[r²SCAN] Zr₂CuHg (space group Fm3̄m, cubic): bulk modulus B0 = 119 GPa
[r²SCAN] SrPtF₆ (space group R3̄, rhombohedral): bulk modulus B0 = 16 GPa
[r²SCAN] MnV₂N₃ (space group P6̄2m, hexagonal), no spin: bulk modulus B0 = 361 GPa
[r²SCAN] Ir2B3 (space group P63/mmc), no spin: bulk modulus B0 = 301 GPa
[r²SCAN] V₂AlC MAX phase (space group P6₃/mmc, hexagonal): bulk modulus B0 = 186 GPa [measured: bulk modulus 152 GPa (sound velocities)]
[GGA-PBE] Hf₂W₂C₃N (space group P6₃/mmc, hexagonal): bulk modulus B0 = 308 GPa
[r2SCAN+rVV10] Cs₂PuO₂Cl₄ (space group C2/m, monoclinic): bulk modulus B0 = 18 GPa
[r2SCAN+rVV10] AgS₃I (space group Pmna, orthorhombic): bulk modulus B0 = 23 GPa
[r²SCAN] Lu₂B₃ (space group Cmcm, orthorhombic): bulk modulus B0 = 111 GPa
[r²SCAN] Ru2Be2Si (space group I4/mmm): bulk modulus B0 = 214 GPa
[r²SCAN] WNiIr2 (space group Cmcm): bulk modulus B0 = 325 GPa
[r2SCAN+rVV10] MgPo (space group F4̄3m, cubic): bulk modulus B0 = 33 GPa
[r²SCAN] Ruddlesden-Popper Sr₃Mn₂O₇: bulk modulus B0 = 154 GPa
[r2SCAN+U] LuCoF6 (space group P-1): bulk modulus B0 = 15 GPa
[r2SCAN+rVV10] SeO₂ (space group Ibam, orthorhombic): bulk modulus B0 = 26 GPa
[r2SCAN+rVV10] thortveitite-type Mg₂As₂O₇ (space group C2/m, monoclinic): bulk modulus B0 = 120 GPa